Calculated properties

Crystal  Space group  Functional  Remark  net spin moment [Bohr magnetons per atom]
3R-copper indium oxide  -  r2SCAN  -  0.00
Cr2Rh5  C2/c  r2SCAN  -  0.00
Al$_{4}$CoLa  Cmcm, orthorhombic  r2SCAN  -  0.00
lithium niobite  P6$_{3}$/mmc, hexagonal  r2SCAN  -  0.00
CuNb$_{5}$Sn$_{3}$  P6$_{3}$/mcm, hexagonal  r2SCAN  -  0.00
FeLa$_{2}$LiO$_{6}$  R$\bar{3}$, rhombohedral  r2SCAN+U  -  0.00
Hf$_{2}$Ni$_{2}$Si$_{3}$  Cmcm, orthorhombic  r2SCAN  -  0.00
carbon nitride  P6$_{3}$/m, hexagonal  r2SCAN  -  0.00
CaO$_{6}$SnTi$_{2}$  Pmm2, orthorhombic  r2SCAN  -  0.00
BeCa$_{2}$N$_{2}$  I4/mmm, tetragonal  r2SCAN  -  0.00
Li2SbF5  Cm  r2SCAN  -  0.00
silicon pyrophosphate  P2$_{1}$/c, monoclinic  r2SCAN+rVV10  -  0.00
V6AlGe  Pm-3  r2SCAN  the magnetic order is undecided  0.30
B$_{2}$Ni$_{5}$  C2/c, monoclinic  r2SCAN  -  0.00
C$_{5}$Ta$_{2}$Ti$_{3}$  C2/m, monoclinic  r2SCAN  -  0.00
Cd$_{3}$NaRh  Cmmm, orthorhombic  r2SCAN  -  0.00